## Ni2GaAl (P63/mmc, hexagonal)
PBEsol results
phonon-limited resistivity at 300 K: 6.7 μΩ cm

## V2W2CN3 (Pmm2)
PBEsol results
volume: 9.4 Å³/atom

## Al2SiS (I-42d, tetragonal), +2% uniaxial strain parallel to [100]
TASK results
theoretical smallest direct gap: 2.216 eV

## Cu2Ag (Fd-3m, cubic), in the unit cell of Cu2In
r²SCAN results
mean distance to the nearest neighbour: 2.638 Å
mean distance from the Ag site to its 16 nearest neighbours: 2.958 Å